Simulation summary

At the PBEsol on r2SCAN geometries level, Fe_N in NbN (niobium(III) nitride) in P6̄m2 shows an atomic magnetic moment of iron of 0 Bohr magnetons.
At the optB86b-vdW on r2SCAN geometries level, Fe_Nb in NbSi₂ (niobium disilicide) in P6₂22 shows an atomic magnetic moment of iron of 0 Bohr magnetons.
At the optB86b-vdW on r2SCAN geometries level, vacancy-mediated iron diffusion in WC (tungsten monocarbide) in P6̄m2 (on W's site, paired with a vacancy of W) shows a magnetic moment of Fe at the transition state of 0 Bohr magnetons.
At the RPBE on r2SCAN geometries level, Fe_Ti in Ti₂AlN in P6₃/mmc shows an atomic magnetic moment of iron of 2.35 Bohr magnetons.
According to PBEsol on r2SCAN geometries, Fe on Ta's site in TaB2 in P6/mmm has an atomic magnetic moment of iron of 0 Bohr magnetons.
At the RPBE on r2SCAN geometries level, vacancy-mediated iron diffusion in ScAl in Pm3̄m (on Al's site, paired with a vacancy of Al) shows a local magnetic moment on Fe in the most stable configuration of 1.42 Bohr magnetons.
According to PBEsol on r2SCAN geometries, Fe_Ni in Ni₂Al₃ in P3̄m1 has an atomic magnetic moment of iron of 0 Bohr magnetons.
According to PBEsol on r2SCAN geometries, Feᵢ in Ti₂AlC in P6₃/mmc has an atomic magnetic moment of iron of 1.10 Bohr magnetons.
According to r2SCAN meta-GGA, vacancy-mediated iron diffusion in Ru₂Al₃ in I4/mmm (on Ru's site, paired with a vacancy of Ru) has a magnetic moment of Fe at the transition state of 2.00 Bohr magnetons, a relaxation volume ΔV_rel at the transition state of 2.5 Å3, a shortest Fe–Al separation in the transition-state geometry of 2.49 Å and a shortest Fe–Ru separation in the transition-state geometry of 2.92 Å.